r²SCAN+rVV10 predicts that a Cl atom (bonded to B; one of 3 alike) of intact adsorbed BCl3 on Si$_{0.5}$Ge$_{0.5}$(100) passivated with OH on the Si end and H on the Ge end of every dimer, switching sides from one dimer to the next in the row (adsorption density 0.82 nm⁻²) (remark: one random arrangement of the alloy) has a bond distance R(Cl–B) of 1.84 Å and a height relative to the topmost heavy atom of the surface before adsorption of 0.3 Å.
HSE06 on r²SCAN geometries predicts that an O atom (bonded to 3 In and 1 Ga at 2.07 to 2.20 Å) in a-InGaO (In:Ga = 2:1) (melt-quench model no. 4, without defects) (remark: such values missed their lab check; a learned potential made the glass) has a ¹⁷O quadrupole coupling constant (C_Q) of -1.76 MHz.
r²SCAN+rVV10 predicts that Nb_4 on α-cristobalite SiO$_2$(101) with 4.9 F/nm² (remark: this method missed its lab check; reactions weren't searched for, so a lower one may exist) has an energy of the surface-bond-breaking configuration relative to the lowest-energy intact configuration of -1.34 eV.
rev-vdW-DF2 predicts that an ordered monolayer of the carboxylic acid C13H26O2 (R-COOH → RCOO* + ½ H2, R = dodecyl) on bare (100)-oriented ZrN surface (3.18 molecules per square nanometre, with 1 in the computational cell) (remark: this kind of calculation missed its lab check; such tilts were far too large) has an angle between the chain axis and the surface normal of 53 deg.
r²SCAN-D4//rev-vdW-DF2 gives the sublimation 1/2 Al2(C9H14N2)2(Me)2(s) → AlC10H17N2(g) (C9H14N2 has SMILES CC(C)(C)[N-]Cc1ccc[n-]1) (molecular crystal, sp. gr. C2/c, Z(primitive) = 4) (remark: the same calculation in rev-vdW-DF2 missed its lab check on differences between like compounds) an electronic energy change on sublimation (no vibrational terms) of 194.6 kJ mol⁻¹ and a heat of sublimation at 298 K (approximated as static energy − 2RT) of 189.6 kJ mol⁻¹.
ωB97M-V/SMD//B3LYP-D4 gives the aqueous cleavage of the Si-N bond of Si(NH2)(OH)2-NHSiH3 (a cluster model of silicon nitride) by HF with HCl (3 further explicit waters, etchant at 1 mol/L, its parts already together, associative path) (remark: this method missed its lab check; in ωB97M-V/SMD it lies below a neighboring minimum, so is no barrier from that side) a G$_{rel}$ of the 2nd TS (H transfer, 25 °C, reference: reactants at infinite separation) of -51.6 kJ mol⁻¹.
DD-PBE0 on HSE06 geometries predicts that the Ca-C pair (Ca$_{\mathrm{Al}}$–C$_{\mathrm{N}}$) in AlN (charge +1, spin 1/2, about Cs symmetry, nucleus: Al with 4 N at 1.86 to 1.94 Å, 1.94 Å from the atom with the most spin) (remark: this charge is never the stable one; the isotropic part lacks core polarization) has a ²⁷Al isotropic hyperfine coupling constant of -22.0 MHz and a ²⁷Al anisotropic hyperfine constant b (A∥ = a + 2b) of 0.94 MHz.
r2SCAN gives an O atom (bonded to 3 In and 1 Zn; 3.50 Å from the defect) at an O vacancy with one H 4.1 Å away (charge -1; as H on metal; the missing O was bonded to 2 In and 2 Zn; the metals nearest to the vacant site are Zn at 1.6 Å, In at 1.8 Å, In at 2.5 Å, In at 3.1 Å and Zn at 3.3 Å) in a-InZnO (In:Zn = 1:1) (remark: not checked against measurements; a learned potential made the glass; metals trap two of the electrons, and in HSE06 such forms are almost never as stable as charge +1; without the cell's charged background, about 0.2 eV higher per unit of positive charge; with the core hole its sign may differ) an initial-state O 1s core-level binding energy shift relative to the O average in the defect-free film of 0.06 eV and an O 1s binding energy shift in the initial-state approximation, relative to the same atom without the defect of -0.15 eV.